{"formula": "C dangling bond with three Si back bonds near the interface of SiO₂ on 4H-SiC{0001} polar faces", "case": "0.8 Å into the 4H-SiC from interface 2, the C face, (000-1), of 4H-SiC against SiO2, total charge +1, reaction: C-H → bare C + H in a nearby bond", "xc": "HISS", "remark": "one path at one site in one model; the products have a lower arrangement; the same calculation in HSE06 missed its lab check", "energy of the final state relative to the neutral passivated site alone and a hole at the valence edge of 4H-SiC [eV]": 2.22}